Calculated properties

With TM, we obtain for Cu2GeS3 (space group Imm2, #44) (remark: doubtful: the average over energy may be far from the value at the Fermi level itself, and can even change the other way) a density of states within about 0.4 eV of the Fermi energy of 0.123 states/eV per atom. Calculations on neutral As_Pt in MgPtAs (space group F-43m, #216) (48-atom cell, from the pure elements) with HSE06 hybrid DFT (remark: doubtful: it includes the strain energy of another functional's geometry) yield a ΔEf of 1.0 eV. Calculations on Hg_Tl (site 1 of 2) in CsRbTl2I4 (space group P2/m, #10) (1 in 8) with CAM-B3LYP yield a calculated energy of the lowest unoccupied state relative to the highest occupied state of 3.318 eV, a net spin magnetization integrated over the cell of 1 μB and a maximum site-projected spin moment of 0.527 μB. With r2SCAN+rVV10+SOC, we obtain for Cd_In (site 1 of 2) in In4GaAlAs6 (space group C222, #21) (1 in 8) (remark: doubtful: it includes the strain energy of another functional's geometry) a substitutional energy of 1.0 eV. With vdW-DF-C09, we obtain for SrCd6Ag4 (space group P-6m2, #187) a volume of 21 Å³ per atom. Calculations on Hf_Sc in NiAs-type ScTe (1 in 24) with HSE12s yield a density of states within about 0.4 eV of the Fermi energy of 0.556 states/eV per atom. With HSE06 hybrid DFT, we obtain for neutral V_Os in Li4OsH6 (space group R-3c, #167) (44-atom cell) a calculated width of the largest electronic gap close to EF of 2.378 eV, a net spin magnetization integrated over the cell of 2 μB and a maximum site-projected spin moment of 0.900 μB. Calculations on neutral Pt_Ag (next to 6 Ag and 6 Pt) in Pt4Ag5 (space group I4/mmm, #139) (27-atom cell) with r2SCAN meta-GGA yield a density of states within about 0.4 eV of the Fermi energy of 0.690 states/eV per atom.